Computed values

Compound	Case	Theory	Remark	Result
ScB12 on InP(110)	-	r2SCAN with HSE06 band edges	this method failed its lab check	E_c − E_F at the interface -0.21 eV; E_F − E_v at the interface 1.54 eV
I-4 Ni3P(110) on Imma Zn2SnO4(001) [spinel (100)]	-	r2SCAN+rVV10 with HSE06 band edges	this method failed a lab check: a barrier's change between two metals on one substrate	E_c − E_F at the interface 0.41 eV; E_F − E_v at the interface 2.41 eV
Cmcm ScGe(010)/Fm-3m GeTe(111) interface	-	r2SCAN+rVV10 with HSE06 band edges	this method failed a lab check: a barrier's change between two metals on one substrate	E_c − E_F at the interface 0.17 eV; E_F − E_v at the interface 0.11 eV
Pm-3m RuAl(110)/P-62m SrP(10-10) interface	-	r2SCAN+rVV10 with HSE06 band edges	this method failed a lab check: a barrier's change between two metals on one substrate	E_c − E_F at the interface 0.44 eV; E_F − E_v at the interface 0.69 eV
I4/mmm MoSi2(001)/Fm-3m RbBr(100) interface	-	r2SCAN+rVV10 with HSE06 band edges	this method failed a lab check: a barrier's change between two metals on one substrate	E_c − E_F at the interface 2.57 eV; E_F − E_v at the interface 2.79 eV
amorphous Lu0.6Ga0.4O1.09N0.27 on SiGe	-	r2SCAN with hybrid band edges	a learned potential made the glass; this method failed its lab check	conduction band offset (barrier for electrons) 1.302 eV; valence band offset (barrier for holes) 1.909 eV
interfacial As occupying an Ge-or-Si site in the CoSi2(001)/Si0.5Ge0.5(001) contact	incorporated dose: 1.62x10^14 at/cm2	HSE06 hybrid DFT	a nearly equal site gives another shift; an idealized interface; the same calculation in r2SCAN failed its lab check	electron barrier height 0.29 eV; barrier height for hole injection from the contact 0.64 eV
Si0.6Sr0.4O1.6 on 4H-SiC	-	r2SCAN with hybrid band edges	a learned potential made the glass; this method failed a lab check: barrier for electrons	conduction band offset (barrier for electrons) 2.098 eV
Li on GaAs(001)	-	r2SCAN with HSE06 band edges	this method failed a lab check: a barrier's change between two contacts on one III–V crystal; this method failed a lab check: a barrier's change between two nitrides or other such compounds on Si or Ge	E_c − E_F at the interface 0.00 eV; E_F − E_v at the interface 1.22 eV
I4/mmm WSi2(001)/P-31m SrSb2O6(10-12) interface	-	r2SCAN+rVV10 with HSE06 band edges	this method failed a lab check: a barrier's change between two metals on one substrate	E_c − E_F at the interface 0.51 eV; E_F − E_v at the interface 4.34 eV
Ti2Ga3 on BeTe(001)	-	r2SCAN with HSE06 band edges	this method failed its lab check	E_c − E_F at the interface 1.36 eV; E_F − E_v at the interface 1.05 eV
amorphous Al0.9Si0.1O1.55 on GaAs	-	r2SCAN with hybrid band edges	a learned potential made the glass; this method failed its lab check	conduction band offset (barrier for electrons) 2.33 eV; valence band offset (barrier for holes) 3.939 eV
P4/mmm TiAlN2(001) [rock salt (100)]/R-3m AgScO2(01-12) interface	-	r2SCAN+rVV10 with HSE06 band edges	this method failed a lab check: a barrier's change between two metals on one substrate	E_c − E_F at the interface 0.71 eV; E_F − E_v at the interface 2.81 eV
CrP2 on α-Ga2O3(0001)	-	r2SCAN with HSE06 band edges	this method failed its lab check	E_c − E_F at the interface 1.11 eV; E_F − E_v at the interface 3.51 eV
MoN on AlGaAs2(001)	-	r2SCAN with HSE06 band edges	this method failed a lab check: a barrier's change between two contacts on one III–V crystal; this method failed a lab check: a barrier's change between two nitrides or other such compounds on Si or Ge	E_c − E_F at the interface 1.39 eV; E_F − E_v at the interface 0.35 eV
Hf0.9P0.1O2.05 on GaN	-	r2SCAN with hybrid band edges	a learned potential made the glass; this method failed a lab check: barrier for electrons	conduction band offset (barrier for electrons) 2.18 eV